DFT results

## bare (0001) surface of α-Al2O3, surface Al atom (bonded to 5 O; 1.5 Å below the adsorbate-free surface's top heavy atom) beside the adsorbed product of the step BCl3 → BCl2* + Cl*, areal coverage of 0.73 per square nanometer
r2SCAN+rVV10 results
remark: the product may have lower forms
smallest bond length d(Al–O): 1.79 Å
largest bonded Al–O distance: 1.89 Å